DFT results

Compound, Symmetry, Case, Functional, Remark, Result
trigonal Ge3Si7Sn2, P3m1, "Ge_Si[0] (site 7 of 7), 36-site supercell", r2SCAN meta-GGA, -, mean outward NN displacement Δr around the defect 0.044 Å; largest displacement of a host atom 0.051 Å
WMo3S6Se2, P-6m2, "neutral S-on-Mo antisite (site 2 of 2), 36-atom cell", DFT (PBE), -, net spin magnetic moment per cell 0.069 μB; highest spin moment of any atom 0.032 μB
monoclinic CdSb4(001) surface, P21/c, 4.5 Å thick, DFT (PBE), -, CBM depth below vacuum 3.74 eV
tetragonal GaMgN, P4/nmm, -, SevenNet-l3i5 (machine-learned potential), -, minimum optical phonon frequency ω_min at the Γ point (imaginary modes negative) 77.67 1/cm
monoclinic GaInSe2, Cm, -, MACE-MPA-0+D3(BJ) (machine-learned potential), doubtful: it relaxed to a cell whose proportions differ from the given one's by over 8%, E_form -0.48 eV/atom
BiSbSeSTe, Cm, -, PBE+D3(BJ), -, harmonic mean of the directional hole effective masses 0.272 m_e; ΔE_mix vs. R3m BiSbSe2Te and R3m BiSbS2Te 3.646 meV atom⁻¹
HfO2, P42/nmc, "neutral O vacancy, under +3% of biaxial strain in the (001) plane, 24-atom cell", DFT (PBEsol), -, largest displacement of a host atom 0.079 Å
InGa2Al3P6, Cm, -, r2SCAN meta-GGA, -, theoretical largest eigenvalue gap in the neighborhood of the Fermi level 1.826 eV; theoretical E_LUMO − E_HOMO 1.826 eV
monoclinic Bi2Sb2SeTe5, Pm, -, DFT-LDA, doubtful: it includes the strain energy of another functional's geometry, ΔE_mix vs. R3m BiSbTe3 and R3m BiSbSe3 7.486 meV atom⁻¹
Al3V3C4O4, Pm, -, r2SCAN meta-GGA, doubtful: it includes the strain energy of another functional's geometry, E_form -1.20 eV/atom
orthorhombic GeO8Si3, Immm, "V_O[0] (site 2 of 3), 36-atom supercell, elemental reference states", revPBE+D3(BJ), doubtful: it includes the strain energy of another functional's geometry, formation energy E_f 6.53 eV
Heusler Co2FeSi, -, "Mn_Fe, substituted fraction x = 1/8", DFT (PBEsol), doubtful, density of states N(E) averaged over approximately EF ± 0.4 eV 0.724 states/eV per atom; spin polarization around the Fermi energy -42.51 %
cubic Ni16Si7Ta6, Fm-3m, "Bi_Si (site 1 of 2), substituted fraction x = 1/7", DFT (PBEsol), -, unit-cell parameter a 11.27 Å; average distance from the dopant site to its 8 nearest neighbors 2.430 Å; volume change per atom 4.079 %
AsP, P21, -, PBE+D3(BJ), -, cell volume per atom 19.7 A^3/atom
trigonal Al2AsInP2(11-20) surface, P3m1, 8.0 Å thick, DFT-LDA, -, CBM depth below vacuum 4.48 eV
monoclinic Hg4S3SeTe4Zn4, Pm, -, DFT (PBE), -, E_form -0.31 eV/atom
orthorhombic AlAsGa2P2(010) surface, Imm2, 3.9 Å thick, DFT (PBEsol), -, CBM depth below vacuum 3.67 eV
B2 ZrRu, Pm-3m, -, r2SCAN meta-GGA, -, density of states N(E) averaged over approximately EF ± 0.4 eV 0.298 states/eV per atom
tetragonal CdO2Zn, P4/mmm, -, r2SCAN meta-GGA, -, Hill shear modulus 60.39 GPa; E_Hill 161.5 GPa; ΔE_mix vs. Fm-3m CdO and Fm-3m ZnO 116.7 meV atom⁻¹; polycrystalline Poisson's ratio ν (Hill average) 0.337; longitudinal wave velocity of the polycrystalline aggregate 5.712 km s⁻¹; transverse acoustic velocity vT in polycrystalline form 2.832 km s⁻¹
monoclinic Al3Cu4Ru3, Pm, -, PET-MAD-S 1.6 (machine-learned potential), -, bulk elastic modulus 173 GPa
hexagonal Cu2SeTe, P-6m2, -, SevenNet-0 (machine-learned potential), -, E_form -0.04 eV/atom
trigonal CdO4Zn3(11-20) surface, P3m1, 6.6 Å thick, DFT (PBEsol), -, CBM depth below vacuum 4.86 eV
rhombohedral Mo4TaTiW2, R-3m, -, r2SCAN meta-GGA, -, density of states N(E) averaged over approximately EF ± 0.4 eV 0.582 states/eV per atom
cubic Pd4Sn4TiZr3, P-43m, -, r2SCAN meta-GGA, -, ρ 8.044 g/cm^3; mean distance to the closest neighbouring atom 2.722 Å; unit-cell parameter a 6.319 Å; mean Ti–neighbor distance (4 nearest neighbors) 2.693 Å; mean Zr–neighbor distance (4 nearest neighbors) 2.751 Å